Within BEEF-vdW, HfVSb (I4/mmm, no. 139) ((110) in-plane biaxial strain of +0.5%) is found to have an average DOS within approximately ±0.2 eV of the Fermi level of 0.584 states/eV per atom, an E_strain of 0.934 meV/atom and a direction-averaged in-plane stress σ_ip (positive for tension) of 1.581 GPa. Within vdW-DF3-opt2, Ti2SiGe (Pmc21, no. 26) is found to have an average DOS within approximately ±0.2 eV of the Fermi level of 0.288 states/eV per atom. Within DFT (LDA), BaAgSn6 (P4/mmm) is found to have an average DOS within approximately ±0.2 eV of the Fermi level of 0.433 states/eV per atom. Within v2-sregTM, LiYbAg2Sb2 (P-3m1, no. 164) (+3% (0001) biaxial strain, out-of-plane dimension fixed) is found to have an average DOS within approximately ±0.2 eV of the Fermi level of 0.112 states/eV per atom.